Simulation summary

Mn2RbCs2F7 [I4/mmm]
functional: r²SCAN+U
rms displacement along one axis at 0 K (Cs): 0.044 Å
rms displacement along one axis at 0 K (Rb): 0.050 Å
rms displacement along one axis at 0 K (Mn): 0.044 Å
rms displacement along one axis at 0 K (F): 0.070 Å

iron(III) iodate (Fe(IO3)3) [P6_3]
functional: r2SCAN
rms displacement along one axis at 0 K (Fe): 0.043 Å
rms displacement along one axis at 0 K (I): 0.038 Å
rms displacement along one axis at 0 K (O): 0.065 Å

gamma-copper(I) bromide
functional: r2SCAN
rms displacement along one axis at 0 K (Cu): 0.064 Å
rms displacement along one axis at 0 K (Br): 0.050 Å

Ir2ZnSe4 [Fd-3m]
functional: r2SCAN
rms displacement along one axis at 0 K (Zn): 0.046 Å
rms displacement along one axis at 0 K (Ir): 0.027 Å
rms displacement along one axis at 0 K (Se): 0.036 Å

enargite-type Cu3SbS4
functional: r2SCAN
rms displacement along one axis at 0 K (Cu): 0.053 Å
rms displacement along one axis at 0 K (Sb): 0.038 Å
rms displacement along one axis at 0 K (S): 0.052 Å

Ga2Co3Y [P6/mmm]
functional: r2SCAN
rms displacement along one axis at 0 K (Y): 0.041 Å
rms displacement along one axis at 0 K (Co): 0.042 Å
rms displacement along one axis at 0 K (Ga): 0.041 Å

zinc titanium nitride (ZnTiN2) [I-42d]
functional: r2SCAN
rms displacement along one axis at 0 K (Zn): 0.042 Å
rms displacement along one axis at 0 K (Ti): 0.038 Å
rms displacement along one axis at 0 K (N): 0.053 Å

Al3K4Si3O12Cl sodalite
functional: r2SCAN
rms displacement along one axis at 0 K (K): 0.060 Å
rms displacement along one axis at 0 K (Al): 0.043 Å
rms displacement along one axis at 0 K (Si): 0.041 Å
rms displacement along one axis at 0 K (O): 0.061 Å
rms displacement along one axis at 0 K (Cl): 0.073 Å

InCd2AgSe4 [I-42m]
functional: r²SCAN+rVV10
rms displacement along one axis at 0 K (Ag): 0.057 Å
rms displacement along one axis at 0 K (Cd): 0.049 Å
rms displacement along one axis at 0 K (In): 0.044 Å
rms displacement along one axis at 0 K (Se): 0.047 Å

CuRbO [I4/mmm]
functional: r2SCAN
rms displacement along one axis at 0 K (Rb): 0.052 Å
rms displacement along one axis at 0 K (Cu): 0.050 Å
rms displacement along one axis at 0 K (O): 0.065 Å

CuPt-ordered Ga0.5Al0.5As [R3m]
functional: r2SCAN
rms displacement along one axis at 0 K (Ga): 0.043 Å
rms displacement along one axis at 0 K (Al): 0.051 Å
rms displacement along one axis at 0 K (As): 0.040 Å

Cu2InBS4 [I-4]
functional: r2SCAN
rms displacement along one axis at 0 K (Cu): 0.052 Å
rms displacement along one axis at 0 K (In): 0.040 Å
rms displacement along one axis at 0 K (B): 0.059 Å
rms displacement along one axis at 0 K (S): 0.048 Å

BeZn2MgO4 [I-42m]
functional: r2SCAN
rms displacement along one axis at 0 K (Mg): 0.050 Å
rms displacement along one axis at 0 K (Zn): 0.041 Å
rms displacement along one axis at 0 K (Be): 0.059 Å
rms displacement along one axis at 0 K (O): 0.052 Å

strontium indate (SrIn2O4) [Fd-3m]
functional: r2SCAN
rms displacement along one axis at 0 K (Sr): 0.040 Å
rms displacement along one axis at 0 K (In): 0.034 Å
rms displacement along one axis at 0 K (O): 0.057 Å

ThRb4O4 [C2/m]
functional: r2SCAN
rms displacement along one axis at 0 K (Rb): 0.050 Å
rms displacement along one axis at 0 K (Th): 0.031 Å
rms displacement along one axis at 0 K (O): 0.065 Å

iron orthosilicate (Fe2SiO4) [Pnma]
functional: r²SCAN+U
rms displacement along one axis at 0 K (Fe): 0.043 Å
rms displacement along one axis at 0 K (Si): 0.041 Å
rms displacement along one axis at 0 K (O): 0.056 Å

Ca3InP3 [Pnma]
functional: r2SCAN
rms displacement along one axis at 0 K (Ca): 0.054 Å
rms displacement along one axis at 0 K (In): 0.039 Å
rms displacement along one axis at 0 K (P): 0.053 Å

BaZnTe2O7 [Ama2]
functional: r2SCAN
rms displacement along one axis at 0 K (Ba): 0.038 Å
rms displacement along one axis at 0 K (Zn): 0.041 Å
rms displacement along one axis at 0 K (Te): 0.031 Å
rms displacement along one axis at 0 K (O): 0.058 Å

MnLi2F5 [C2/c]
functional: r²SCAN+U
rms displacement along one axis at 0 K (Li): 0.093 Å
rms displacement along one axis at 0 K (Mn): 0.042 Å
rms displacement along one axis at 0 K (F): 0.065 Å

Ta7GdO19 [P-6c2]
functional: r2SCAN
rms displacement along one axis at 0 K (Gd): 0.033 Å
rms displacement along one axis at 0 K (Ta): 0.028 Å
rms displacement along one axis at 0 K (O): 0.055 Å

Mg4Sb2O9 [P-3c1]
functional: r2SCAN
rms displacement along one axis at 0 K (Mg): 0.049 Å
rms displacement along one axis at 0 K (Sb): 0.028 Å
rms displacement along one axis at 0 K (O): 0.052 Å

tetragonal neodymium vanadate
functional: r2SCAN
rms displacement along one axis at 0 K (Nd): 0.032 Å
rms displacement along one axis at 0 K (V): 0.037 Å
rms displacement along one axis at 0 K (O): 0.062 Å

EuRbO2 [R-3m]
functional: r2SCAN
rms displacement along one axis at 0 K (Rb): 0.048 Å
rms displacement along one axis at 0 K (Eu): 0.032 Å
rms displacement along one axis at 0 K (O): 0.061 Å

CdCl2-type cadmium bromide [R-3m]
functional: r²SCAN+rVV10
rms displacement along one axis at 0 K (Cd): 0.047 Å
rms displacement along one axis at 0 K (Br): 0.050 Å